Computed values

With DFT-PBEsol, we obtain for AlB2SbAs2 (Cm) a density of 5.108 g/cm³, an average nearest-neighbour interatomic distance of 2.171 Å and a Sb–neighbour distance averaged over the 2 closest atoms of 2.336 Å. Calculations on MgSb2 (Cmce) with DFT-PBEsol yield an atomic volume of 27.9 Å3/atom. With r2SCAN+rVV10, we obtain for Si substituting for Pt in L10 CoPt (P4/mmm) (1 in 16) an energy of substitution of -0.24 eV. With DFT-HSE06, we obtain for a (010) slab of ordered Cd0.25Zn0.75S0.75Te0.25 (No. 8) (9.9 Å film) an E_vac − E_CBM of 3.39 eV. With WC, we obtain for the (100) surface of La3Ni2N3P2 (I4/mmm) (7.5 Å film) (remark: doubtful: it includes the strain energy of another functional's geometry) a specific surface energy of 1.68 J m⁻². With DFT-PBEsol, we obtain for a neutral As interstitial in Ca8As5Se (I-4) (28-atom cell, from the pure elements) a defect formation enthalpy ΔHf of 1.00 eV. With DFT-r2SCAN, we obtain for Mn3Fe6Pt2Pd (Pmm2) an electronic DOS in a window of about ±0.4 eV centered on the Fermi energy of 0.605 states/eV per atom, a degree of spin polarisation around EF of -51.56 % and a largest atomic spin magnetic moment of 3.938 μ_B. With DFT-r2SCAN, we obtain for chalcopyrite CdGeAs2 (I-42d) an a of 5.991 Å and a unit-cell parameter c of 11.28 Å. As measured, it has a = 5.942 Å (chalcopyrite, X-ray diffraction). Calculations on a (001) slab of ordered Ge0.25Si0.75 (No. 59) (5.5 Å film, hydrogen-capped) with HSE12 yield a calculated direct gap Eg,dir of 3.058 eV. Calculations on a neutral Se-on-Te antisite defect (site 1 of 2) in Pt3SSe3Te2 (No. 8) (27-atom cell) with r2SCAN+D3(BJ) yield a mean radial shift ⟨Δr⟩ of the defect's first neighbours (negative if inward) of -0.007 Å and a maximum host-atom displacement of 0.056 Å. With PET-OMAD-S (machine-learned potential), we obtain for ordered PbS0.25Te0.5Se0.25 (No. 12) an atomic volume of 30.1 Å3/atom. With DFT-PBEsol, we obtain for a neutral In vacancy defect in ZnBiInS4 (No. 74) (28-atom cell) a calculated widest DOS gap near the Fermi level EF of 0.738 eV and a calculated energy separation between the highest filled and lowest empty states of 0.000 eV.